When electrons in the conduction band of apatite Ca₅FO₁₂P₃ is calculated with HSE06+SOC, the Seebeck coefficient α for a doping density of 1e+18/cm³ at 900 K is -550 μV/K, the Seebeck coefficient α for a doping density of 1e+19/cm³ at 900 K is -353 μV/K and the Seebeck coefficient α for a doping density of 1e+20/cm³ at 900 K is -169 μV/K.

We ran HSE06+SOC on electrons in the conduction band of Ca₂O₁₆Zr₇ (space group R3̄) and found that its Seebeck coefficient α for a doping density of 1e+18/cm³ at 900 K is -785 μV/K, its Seebeck coefficient α for a doping density of 1e+19/cm³ at 900 K is -586 μV/K, its Seebeck coefficient α for a doping density of 1e+20/cm³ at 900 K is -388 μV/K and its Seebeck coefficient α for a doping density of 1e+21/cm³ at 900 K is -187 μV/K.

We ran HSE06+SOC on p-type carriers in ordered CdSe₀.₂S₀.₈ (space group R3m) and found that its Seebeck coefficient α for a doping density of 1e+18/cm³ at 900 K is 579 μV/K, its Seebeck coefficient α for a doping density of 1e+19/cm³ at 900 K is 383 μV/K, its Seebeck coefficient α for a doping density of 1e+20/cm³ at 900 K is 202 μV/K and its Seebeck coefficient α for a doping density of 1e+21/cm³ at 900 K is 84 μV/K.

We ran r2SCAN+SOC on p-type carriers in F₅TlZr (space group P2₁/c) and found that its Seebeck coefficient α for a doping density of 1e+18/cm³ at 900 K is 759 μV/K, its Seebeck coefficient α for a doping density of 1e+19/cm³ at 900 K is 561 μV/K, its Seebeck coefficient α for a doping density of 1e+20/cm³ at 900 K is 363 μV/K and its Seebeck coefficient α for a doping density of 1e+21/cm³ at 900 K is 172 μV/K.

We ran r2SCAN+SOC on electrons in the conduction band of Al₂MgSe₂Te₂ (space group C2) and found that its Seebeck coefficient α for a doping density of 1e+18/cm³ at 900 K is -527 μV/K, its Seebeck coefficient α for a doping density of 1e+19/cm³ at 900 K is -332 μV/K and its Seebeck coefficient α for a doping density of 1e+20/cm³ at 900 K is -170 μV/K.

We ran HSE06+SOC on electrons in the conduction band of ordered Sc₀.₅Al₀.₅N (space group Pmc2₁) and found that its Seebeck coefficient α for a doping density of 1e+18/cm³ at 900 K is -729 μV/K, its Seebeck coefficient α for a doping density of 1e+19/cm³ at 900 K is -531 μV/K, its Seebeck coefficient α for a doping density of 1e+20/cm³ at 900 K is -336 μV/K and its Seebeck coefficient α for a doping density of 1e+21/cm³ at 900 K is -161 μV/K.

We ran r2SCAN+SOC on electrons in Zn4Te3Se (space group P-43m) and found that its Seebeck coefficient α for a doping density of 1e+18/cm³ at 900 K is -477 μV/K, its Seebeck coefficient α for a doping density of 1e+19/cm³ at 900 K is -284 μV/K and its Seebeck coefficient α for a doping density of 1e+20/cm³ at 900 K is -122 μV/K.

When holes in RbClO4 (space group Pnma) is calculated with r2SCAN+SOC (remark: The holes are so heavy that they may hop rather than move in bands, which the calculation assumes), the Seebeck coefficient α for a doping density of 1e+18/cm³ at 900 K is 933 μV/K, the Seebeck coefficient α for a doping density of 1e+19/cm³ at 900 K is 734 μV/K, the Seebeck coefficient α for a doping density of 1e+20/cm³ at 900 K is 536 μV/K and the Seebeck coefficient α for a doping density of 1e+21/cm³ at 900 K is 337 μV/K.

We ran r2SCAN+SOC on electrons in the conduction band of N₄Sr₃W (space group Pmn2₁) and found that its Seebeck coefficient α for a doping density of 1e+18/cm³ at 900 K is -658 μV/K, its Seebeck coefficient α for a doping density of 1e+19/cm³ at 900 K is -461 μV/K, its Seebeck coefficient α for a doping density of 1e+20/cm³ at 900 K is -266 μV/K and its Seebeck coefficient α for a doping density of 1e+21/cm³ at 900 K is -108 μV/K.

When p-type carriers in B₂C₃Th₂ (space group Pnnm) is calculated with HSE06+SOC, the Seebeck coefficient α for a doping density of 1e+18/cm³ at 900 K is -27 μV/K, the Seebeck coefficient α for a doping density of 1e+19/cm³ at 900 K is -27 μV/K, the Seebeck coefficient α for a doping density of 1e+20/cm³ at 900 K is -26 μV/K and the Seebeck coefficient α for a doping density of 1e+21/cm³ at 900 K is -18 μV/K.

We ran r2SCAN+SOC on electrons in PbC12N4H10Cl2 (space group P-1) and found that its Seebeck coefficient α for a doping density of 1e+18/cm³ at 900 K is -718 μV/K, its Seebeck coefficient α for a doping density of 1e+19/cm³ at 900 K is -519 μV/K, its Seebeck coefficient α for a doping density of 1e+20/cm³ at 900 K is -320 μV/K and its Seebeck coefficient α for a doping density of 1e+21/cm³ at 900 K is -114 μV/K.

When p-type carriers in Ba₂S₄Si (space group P2₁/m) is calculated with HSE06+SOC, the Seebeck coefficient α for a doping density of 1e+18/cm³ at 900 K is 742 μV/K, the Seebeck coefficient α for a doping density of 1e+19/cm³ at 900 K is 543 μV/K, the Seebeck coefficient α for a doping density of 1e+20/cm³ at 900 K is 346 μV/K and the Seebeck coefficient α for a doping density of 1e+21/cm³ at 900 K is 159 μV/K.